Crystal & Symmetry & Functional & Remark & Result \\
\hline
InNaRb2I4 & P2/m & r²SCAN+rVV10 & - & electron mass parallel to the b-axis 0.38 m_0; electron effective mass in a direction tilted 4 degrees from the c axis 0.50 m_0; m_e* at 4° from the (100) plane normal 2.3 m_0 \\
Ga4Ti5 & P63/mcm & r2SCAN meta-GGA & - & plasma energy ħω_p 2.45 eV; √⟨v_F²⟩ 2.10 ×10⁵ m/s; ρ_0 × λ 18.7 ×10⁻¹⁶ Ω m²; minimum plasma energy ħω_p 1.75 eV; maximum Drude plasma frequency 3.46 eV; electrical resistivity times electron mean free path (ρ·λ) for transport along the best axis 10.1 ×10⁻¹⁶ Ω m² \\
AlCrV2 & P4/mmm & r2SCAN meta-GGA & - & Cr quadrupolar coupling magnitude 9.20 MHz; highest ν_NQR(Cr) 4.60 MHz; V_zz(Al) -1.16 ×10²¹ V/m²; asymmetry parameter of the electric field gradient at Al 0.00; Al quadrupolar coupling magnitude 4.12 MHz; highest ν_NQR(Al) 1.24 MHz \\
Pd6Fe2Cr & Fmmm & r2SCAN meta-GGA & - & plasma energy ħω_p 5.02 eV; √⟨v_F²⟩ 4.67 ×10⁵ m/s; ρ_0 × λ 11.9 ×10⁻¹⁶ Ω m²; minimum plasma energy ħω_p 4.96 eV; maximum Drude plasma frequency 5.06 eV; electrical resistivity times electron mean free path (ρ·λ) for transport along the best axis 11.1 ×10⁻¹⁶ Ω m² \\
Au4MgCa2Sr & R-3m & r2SCAN meta-GGA & - & Ca quadrupolar coupling magnitude 2.40 MHz; highest ν_NQR(Ca) 0.515 MHz; V_zz(Mg) -0.59 ×10²¹ V/m²; asymmetry parameter of the electric field gradient at Mg 0.00; Mg quadrupolar coupling magnitude 2.84 MHz; highest ν_NQR(Mg) 0.853 MHz \\
CrAl2AcO6 & C2/c & r²SCAN+U & - & Cr-site μ_spin magnitude (incl. SOC) 2.47 Bohr magnetons; total spin magnetic moment with spin-orbit coupling 3.00 μB per formula unit \\
FrScSe2O8 & P-3 & r2SCAN meta-GGA & - & energy above the convex hull 0.0 meV atom⁻¹; calculated density 4.19 g cm⁻³; ΔH_f (incl. SOC) -1.649 eV atom⁻¹ \\
PtHf6Se2 & P-62m & r2SCAN meta-GGA & - & bulk modulus B_0 141 GPa \\
AgPdCa4 & C2/c & r2SCAN meta-GGA & - & ε_2^inter(0.5 eV) 90; ε_2^inter(0.75 eV) 52; ε_2^inter(1 eV) 28; ε_2^inter(1.25 eV) 19; ε_2^inter(1.5 eV) 13; ε_2^inter(2 eV) 5.8 \\
IrNiFe2 & Pmmm & r2SCAN meta-GGA & - & bare Drude plasma energy 3.69 eV; lowest unscreened intraband plasma energy over electric-field directions 2.40 eV; solar absorptance of an opaque sample 37 %; T_vis of a 10 nm film 9 %; spectral width of the hyperbolic regime 0.00 eV; average interband dielectric loss factor ε″ over the 800–2500 nm band 38 \\
BaOsTeO6 & P312 & r2SCAN meta-GGA & - & effective hole mass parallel to the ab plane 0.55 m_0 \\
PdOsTi2Sb2 & I-42d & r2SCAN meta-GGA & - & CBM effective mass 1.50 m_0 \\
Cs4SbBr & C2/c & r²SCAN+rVV10 & - & cesium 5p occupation number per atom 6.0; Cs 5p-band center vs. VBM (occupied states) -10.00 eV; antimony 5s occupation number per atom 1.8; Sb 5s-band center vs. VBM (occupied states) -7.10 eV; antimony 5p occupation number per atom 4.7; Sb 5p-band center vs. VBM (occupied states) -0.29 eV \\
IrLi3H6 & Pnma & r2SCAN meta-GGA & - & hole effective mass along b 3.3 m_0; hole effective mass along the a axis 8.6 m_0; hole effective mass along the c axis 15 m_0 \\
Na2VSO4F3 & P-1 & r²SCAN+U shifted to the HSE06 gap & - & lowest photon energy with direct absorption coefficient α_dir ≥ 1 μm⁻¹ 4.72 eV; calculated energy difference ΔE (absorption onset minus band gap) 1.23 eV; lowest photon energy with direct absorption coefficient α_dir ≥ 10 μm⁻¹ 5.67 eV; α at 589 nm (direct transitions only) 0.00 per μm; photovoltaic efficiency limit of a 0.5 μm film from direct optical transitions 0.1 % \\
PuPdSr2O6 & R-3 & r2SCAN meta-GGA & - & magnetic moment 0.40 μB per atom \\
KYbP2O7·2H2O & P21/c & r2SCAN meta-GGA & - & local magnetic moment on Yb 0.96 Bohr magnetons \\
BiNiZr & Pmma & r²SCAN+rVV10 & elastically unstable & C11 116 GPa; C12 70.3 GPa; C13 24.9 GPa; C22 163 GPa; C23 12.6 GPa; C33 65.7 GPa \\
SnBaRb2Sb2 & Pmc21 & r²SCAN+rVV10 & - & rubidium 4p occupation number per atom 6.0; Rb 4p-band center vs. VBM (occupied states) -12.73 eV; barium 5p occupation number per atom 6.0; Ba 5p-band center vs. VBM (occupied states) -13.75 eV; tin 5s occupation number per atom 1.7; Sn 5s-band center vs. VBM (occupied states) -7.03 eV \\
Au3Rb6IBr2 & C2/m & r²SCAN+rVV10 & - & average Rb Bader charge 0.81 e; average Au Bader charge -0.79 e; average I Bader charge -0.80 e; average Br Bader charge -0.84 e \\
NbTaSe3 & P21/m & r2SCAN meta-GGA & - & C44 60.1 GPa; C55 49.5 GPa; C66 37.7 GPa; C15 19.0 GPa; C25 8.9 GPa; C35 21.7 GPa \\
RuBiBaO6 & P312 & r²SCAN shifted to the HSE06 gap & - & n(0) 2.31; high-frequency dielectric constant ε_∞ 5.36; 589 nm refractive index 2.78; long-wavelength Δn 0.349; optical birefringence at 589 nm 0.857; lowest photon energy with direct absorption coefficient α_dir ≥ 1 μm⁻¹ 2.18 eV \\
In5Sb & Amm2 & r2SCAN meta-GGA & - & V/N 27.4 Å³ per atom \\
VTlRb2Se4 & I-42m & r²SCAN+rVV10 shifted to the HSE06 gap & - & real part of the refractive index at 589 nm with the electric field perpendicular to c 2.56; n (E ∥ c, λ = 589 nm) 3.45 \\